Simulation summary

With PET-MAD-S 1.6 (machine-learned potential), we obtain for ordered In0.2Ga0.8As0.4Sb0.6 (R3m, no. 160) an elastic constant C44 of 27.80 GPa, a νH of 0.255, an empirically predicted hardness HV of 4.685 GPa, a longitudinal sound velocity vl (polycrystalline) of 4.151 km s⁻¹, a transverse acoustic velocity vT in polycrystalline form of 2.381 km s⁻¹ and an elastic-constant Debye temperature TD of 260.6 K.

Calculations on Au3Ag2 (I4/mmm, no. 139) with EAM (force field) yield an elastic constant C44 of 47.44 GPa, a νH of 0.391, a longitudinal sound velocity vl (polycrystalline) of 3.384 km s⁻¹, a transverse acoustic velocity vT in polycrystalline form of 1.432 km s⁻¹ and an elastic-constant Debye temperature TD of 188.1 K.

With PET-MAD-S 1.6 (machine-learned potential), we obtain for Y6GaAs2 (P-62m, no. 189) (remark: doubtful: the cell is unstable against strain in DFT) an elastic constant C44 of 47.04 GPa, a νH of 0.274, a longitudinal sound velocity vl (polycrystalline) of 4.441 km s⁻¹, a transverse acoustic velocity vT in polycrystalline form of 2.478 km s⁻¹ and an elastic-constant Debye temperature TD of 279.4 K.

With PET-MAD-S 1.6 (machine-learned potential), we obtain for Ti4GaC2Se (P-6m2, no. 187) an elastic constant C44 of 126.9 GPa, a νH of 0.184, a longitudinal sound velocity vl (polycrystalline) of 7.210 km s⁻¹, a transverse acoustic velocity vT in polycrystalline form of 4.488 km s⁻¹ and an elastic-constant Debye temperature TD of 617.4 K.

With PET-MAD-S 1.6 (machine-learned potential), we obtain for BaCuAlSi2 (I-4m2, no. 119) an elastic constant C44 of 63.59 GPa, a νH of 0.237, a longitudinal sound velocity vl (polycrystalline) of 5.253 km s⁻¹, a transverse acoustic velocity vT in polycrystalline form of 3.085 km s⁻¹ and an elastic-constant Debye temperature TD of 376.3 K.

With PBEsol, we obtain for TlAlPo2 (I4/mcm, no. 140) an elastic constant C44 of 19.84 GPa, a νH of 0.268, a longitudinal sound velocity vl (polycrystalline) of 2.381 km s⁻¹, a transverse acoustic velocity vT in polycrystalline form of 1.341 km s⁻¹ and an elastic-constant Debye temperature TD of 140.6 K.

Calculations on InAl3N2As2 (P3m1) with PET-OMat-S (machine-learned potential) yield an elastic constant C44 of 39.57 GPa, a νH of 0.310, an empirically predicted hardness HV of 5.829 GPa, a longitudinal sound velocity vl (polycrystalline) of 5.703 km s⁻¹, a transverse acoustic velocity vT in polycrystalline form of 2.993 km s⁻¹ and an elastic-constant Debye temperature TD of 380.3 K.

With PET-MAD-S 1.6 (machine-learned potential), we obtain for Zr3Ir2AuAl3 (P-62m) an elastic constant C44 of 102.1 GPa, a νH of 0.308, a longitudinal sound velocity vl (polycrystalline) of 4.977 km s⁻¹, a transverse acoustic velocity vT in polycrystalline form of 2.622 km s⁻¹ and an elastic-constant Debye temperature TD of 335.1 K.

Calculations on Zr2V3Al (R-3m, no. 166) with PET-OMAD-S (machine-learned potential) yield an elastic constant C44 of 45.57 GPa and a νH of 0.368.

With PET-MAD-S 1.6 (machine-learned potential), we obtain for Ta4Ir (I4/m, no. 87) an elastic constant C44 of 67.05 GPa, a νH of 0.356, a longitudinal sound velocity vl (polycrystalline) of 3.676 km s⁻¹, a transverse acoustic velocity vT in polycrystalline form of 1.740 km s⁻¹ and an elastic-constant Debye temperature TD of 226.1 K.

With PET-OMat-S (machine-learned potential), we obtain for CoAg2Cu (R3m, no. 160) an elastic constant C44 of 28.73 GPa, a νH of 0.359, a longitudinal sound velocity vl (polycrystalline) of 4.162 km s⁻¹, a transverse acoustic velocity vT in polycrystalline form of 1.954 km s⁻¹ and an elastic-constant Debye temperature TD of 267.2 K.

Calculations on MgCeSn2 (I-42m, no. 121) with MACE-MPA-0 (machine-learned potential) yield an elastic constant C44 of 34.43 GPa, a νH of 0.283, a longitudinal sound velocity vl (polycrystalline) of 3.713 km s⁻¹, a transverse acoustic velocity vT in polycrystalline form of 2.044 km s⁻¹ and an elastic-constant Debye temperature TD of 227.7 K.